HSE06 + SOC gives In0.1875Al0.125Ga0.6875As0.5P0.5/GaAs0.8125P0.1875 on GaAs(001) an Ec(GaAs0.8125P0.1875) - Ec(In0.1875Al0.125Ga0.6875As0.5P0.5) of -0.111 eV, an Ev(In0.1875Al0.125Ga0.6875As0.5P0.5) - Ev(GaAs0.8125P0.1875) of -0.207 eV, a calculated Eg(In0.1875Al0.125Ga0.6875As0.5P0.5) of 1.78 eV and a calculated Eg(GaAs0.8125P0.1875) of 1.46 eV.
r2SCAN+rVV10 gives ZrO2 (111) (Fm-3m)/GdVO4 (100) (I41/amd) a work of separation (WoS) of 1.33 J/m², a minimum atom–atom distance between film and substrate of 2.13 Å and an interface dipole of -0.470 eV.
r2SCAN+rVV10 with HSE06 band edges predicts that a Be (10-10) (P63/mmc) contact to ZnS (110) (F-43m) (remark: this method failed a lab check: a barrier's change between two metals on one substrate) has an electron Schottky barrier of 1.31 eV and a hole Schottky barrier of 2.10 eV.
r2SCAN+rVV10 with HSE06 band edges gives a vertical HfNI/SnSe2 heterostructure of monolayers an Ec(HfNI) - Ec(SnSe2) of 1.19 eV.
r2SCAN+rVV10 predicts that a vertical PdS2/MoSeS heterostructure of monolayers has an interlayer binding energy of 16.8 meV Å⁻², an interface spacing of 3.21 Å and an interface dipole of -0.0848 eV.
r2SCAN+rVV10 gives Fm-3m Mg2Ge(111) on Pnma Sb2S3(100) a work of separation (WoS) of 0.498 J/m², a minimum atom–atom distance between film and substrate of 2.47 Å and an interface dipole of -0.914 eV.
r2SCAN+rVV10 predicts that the Sr (001)/TiC (001) interface has an interfacial cleavage energy of 1.28 J/m², a min(W_sep, 2γ_metal) of 0.837 J/m², a θc of 0 ° and an equilibrium interface separation deq of 2.58 Å.
r²SCAN predicts that La on GaAs(001) has an energy per unit interface area of -4.19 J/m².